Computed values

the gas-phase dissociative electron attachment e⁻ + GeH2(CF3) → GeH(CF3)⁻ + H was studied in ωB97M-V//ωB97X-D3(BJ) (remark: not checked against measurements), where its thermochemical threshold energy at 0 K equals 0.56 eV.
Within r2SCAN-D4//ωB97X-D3(BJ), the gas-phase dissociative electron attachment e⁻ + CF3COMe → CF3⁻ + CH3CO (parent molecule: 1,1,1-trifluoroacetone) (remark: not checked against measurements) is found to have a thermochemical threshold energy at 0 K of 1.81 eV.
Within B2GP-PLYP-D3(BJ)//ωB97X-D3(BJ), electron-impact dissociative attachment of CH2(SiCl3)2 gas forming SiCl3CHSiCl3 and H⁻ (parent molecule: bis(trichlorosilyl)methane) (remark: not checked against measurements) is found to have a thermochemical threshold energy at 0 K of 3.68 eV.
the gas-phase dissociative ionization e⁻ + Mg(NH2)(NEtMe) → Mg(NEtMe)⁺ (rearranged) + NH2 + 2 e⁻ was studied in ωB97M-V//ωB97X-D3(BJ) (remark: not checked against measurements), where its thermochemical threshold energy at 0 K equals 10.22 eV.
Within B2GP-PLYP-D3(BJ)//ωB97X-D3(BJ), electron-impact dissociative attachment of GaH2Cl gas forming GaH2 and Cl⁻ (remark: not checked against measurements) is found to have a thermochemical threshold energy at 0 K of 1.04 eV.
Within r2SCAN-D4//ωB97X-D3(BJ), the gas-phase DEA pathway from ZnH(SH) to the fragment anion SH⁻ and its neutral counterpart ZnH (remark: not checked against measurements) is found to have a thermochemical threshold energy at 0 K of 1.39 eV.
the gas-phase dissociative ionization e⁻ + Ir(EtCp)(C2H4)2 → Ir(EtCp)(C2H4)⁺ + C2H4 + 2 e⁻ was studied in r2SCAN-D4//ωB97X-D3(BJ) (remark: not checked against measurements), where its thermochemical threshold energy at 0 K equals 8.74 eV.
Within r2SCAN-D4//ωB97X-D3(BJ), GaS(g) + e⁻ → Ga(g) + S⁻(g) (remark: not checked against measurements) is found to have a thermochemical threshold energy at 0 K of 1.64 eV.
the gas-phase dissociative electron attachment e⁻ + GeEtCl2 → GeEtCl⁻ + Cl was studied in B2GP-PLYP-D3(BJ)//ωB97X-D3(BJ) (remark: not checked against measurements), where its thermochemical threshold energy at 0 K equals 1.64 eV.
the gas-phase dissociative electron attachment e⁻ + InFCl2 → InCl2 + F⁻ was studied in CCSD(T)//ωB97X-D3(BJ) (remark: not checked against measurements), where its thermochemical threshold energy at 0 K equals 1.20 eV.
the gas-phase dissociative electron attachment e⁻ + RhCp(NMe3) → RhCp⁻ + NMe3 was studied in PBE0-D3(BJ)//ωB97X-D3(BJ) (remark: not checked against measurements), where its thermochemical threshold energy at 0 K equals 0.49 eV.
Within PBE0-D3(BJ)//ωB97X-D3(BJ), the gas-phase dissociative electron attachment e⁻ + PCl2(NHtBu) → PCl(NHtBu)⁻ + Cl (remark: not checked against measurements) is found to have a thermochemical threshold energy at 0 K of 2.31 eV.
Within PBE0-D3(BJ)//ωB97X-D3(BJ), the gas-phase dissociative electron attachment e⁻ + ZnCl(OPh) → Zn(OPh) + Cl⁻ (remark: not checked against measurements) is found to have a thermochemical threshold energy at 0 K of 0.85 eV.
the gas-phase dissociative electron attachment e⁻ + Co(CO)3(NO) → Co(CO)3 + NO⁻ was studied in PBE0-D3(BJ)//ωB97X-D3(BJ) (remark: not checked against measurements), where its thermochemical threshold energy at 0 K equals 1.63 eV.
the gas-phase dissociative ionization e⁻ + ScCl3(SMe2) → ScCl3⁺ + Me2S + 2 e⁻ was studied in B2GP-PLYP-D3(BJ)//ωB97X-D3(BJ) (remark: not checked against measurements), where its thermochemical threshold energy at 0 K equals 12.42 eV.
Within ωB97M-V//ωB97X-D3(BJ), electron-impact dissociative attachment of CHBr2 gas forming CBr2 and H⁻ (remark: not checked against measurements) is found to have a thermochemical threshold energy at 0 K of 2.96 eV.